DFT results

| Compound | Space group | Case | Theory | Remark | Near-Fermi-level density of states (DOS, window half-width ≈ 0.4 eV) [states/eV per atom] |
|---|---|---|---|---|---|
| TiPd2 | I4/mmm | - | LAK | - | 0.569 |
| Sn2GeC | C2/m | - | DFT-LDA | - | 0.133 |
| V2W | I4/mmm | neutral vacant vanadium site, simulation box of 27 atoms | r2SCAN meta-GGA | - | 1.197 |
| Rb2PdAgF6 | I4/mmm | - | HSE03 | doubtful: a missing or small moment may come from starting with too little spin, or none | 0.227 |
| Ag7Te3Se | Cm | neutral Ag vacancy (site 5 of 5), 33-atom cell | r2SCAN meta-GGA | - | 0.430 |
| Rh6SnSb | Fm-3m | In substituting for Sn, 1 in 4 | DFT (PBEsol) | - | 1.012 |
| TaSnS3Se | P3m1 | - | HSE12 | - | 0.216 |
| Hf2TlC | P63/mmc | S substitutional on C, 12.5% S substitution | r2SCAN meta-GGA | - | 0.282 |
| SrAu4In | F-43m | K substitutional on Sr, 25% K substitution | BEEF-vdW | - | 0.497 |
| rock-salt YP | Fm-3m | - | DFT (PBEsol) | - | 0.115 |
| V8Ga2C3N3 | P-3m1 | Ta substitutional on vanadium (next to 3 N), 4.17% Ta substitution | DFT (PBEsol) | - | 0.597 |
| copper gallium ditelluride (CuGaTe2) | P3m1 | I substitutional on Te (next to 3 Cu and 1 Ga), 1 out of 18 | DFT (PBEsol) | doubtful: the average over energy may be far from the value at the Fermi level itself, and can even change the other way | 0.257 |